Formula & System & Method & Remark & Soft-mode frequency along b [cm-1] & Soft-mode share of the ionic permittivity along a & Soft-mode share of the ionic permittivity along b & Soft-mode share of the ionic permittivity along c \\
\hline
anatase-type TiO$_{2}$ with Ti-site co-doping by 1 Al and 1 P per 16 formula units & lowest in energy of the arrangements tried, cell shape and volume relaxed, space group P1, parent anatase cell axes with a ≤ b & r2SCAN+rVV10 & this method missed its lab check; the cell is polar, so this may be a frozen ferroelectric's response & 206 & 0.12 & 0.11 & 0.19 \\